DFT results

| Formula | Space group | Case | Method | Result |
|---|---|---|---|---|
| ZnBaO2 | No. 63 | biaxial ε_∥ = -0.5%, (001) plane | rigid-ion Morse (force field) | total energy per atom referenced to zero strain 0.495 meV/atom; mean in-plane stress σ_∥ (positive = tensile) -1.042 GPa |
| SrCs2F4 | No. 139 | biaxial ε_∥ = +1%, (001) plane | PBEsol+D3(BJ) | total energy per atom referenced to zero strain 1.351 meV/atom; mean in-plane stress σ_∥ (positive = tensile) 0.955 GPa |
| Mg7S2Se3Te2 | No. 160 | biaxial ε_∥ = +2%, (0001) plane | MACE-MPA-0 (machine-learned potential) | total energy per atom referenced to zero strain 5.689 meV/atom; mean in-plane stress σ_∥ (positive = tensile) 1.603 GPa |
| MnCuGa | P63/mmc | +2.4% biaxial strain in the (11-20) plane, other dimensions held | SevenNet-l3i5 (machine-learned potential) | total energy per atom referenced to zero strain 7.895 meV/atom; mean in-plane stress σ_∥ (positive = tensile) 3.627 GPa |
| cubic TiSrO3 | - | applied [110]–[001] shear of +2.25% | SCAN+rVV10 | total energy per atom referenced to zero strain 2.411 meV/atom; shear stress σ_s 2.817 GPa |
| Hf2S | P63/mmc | +1.2% uniaxial strain along [11-20] | HSE06 hybrid DFT | total energy per atom referenced to zero strain 1.627 meV/atom; uniaxial stress (tension positive) 2.191 GPa |
| chalcopyrite GaAgS2 | - | biaxial ε_∥ = +3%, (110) plane | r2SCAN meta-GGA | total energy per atom referenced to zero strain 12.61 meV/atom; mean in-plane stress σ_∥ (positive = tensile) 3.092 GPa |
| As2Se3 | No. 12 | under uniaxial strain of -1.5% in the [010] direction, other dimensions fixed | rVV10 | total energy per atom referenced to zero strain 1.816 meV/atom; uniaxial stress (tension positive) -1.575 GPa |